Calculated properties

According to PBEsol, the band of the torsion of OH bonded to Si (the lower in wavenumber of 2 such; one mode per cell) at the reacting site after the step O-H* + SiMe3(NEt2) → O-SiMe2(NEt2)* + CH4 on SiO2(101) (α-cristobalite, 4.9 single silanols/nm²) (A_cell = 1.6 nm²) (remark: not checked against measurements; the product may have lower forms; less sure, as it couples to atoms that were held; rough, from few k-points) has an in-plane infrared intensity Ix + Iy per cell of 140 km/mol.